V4C2SbAs [P-6m2]; r2SCAN; maximum spin-wave velocity: 21 km/s
tetragonal CuAlS2(101) on tetragonal ZnGeP2(101), coincidence cell 2; r²SCAN+rVV10; interfacial dipole: 0.24 eV
SrAu2Zn2 [I4/mmm]; r2SCAN; principal component of the electric field gradient at the gold site: -13.3 ×10²¹ V/m²; Au-site field-gradient asymmetry parameter: 0.00
Ti2O(PO4)2 [P-1], T = 600 K; r2SCAN; phonon thermal conductivity: 1.9 W/m-K; isotopically pure lattice thermal conductivity: 1.9 W/m-K; lattice thermal conductivity of a polycrystal with 100 nm grains: 1.8 W/m-K; phonon thermal diffusivity D_ph: 0.83 mm²/s; heat-capacity-weighted relative anharmonic linewidth (% of phonon frequency): 4.0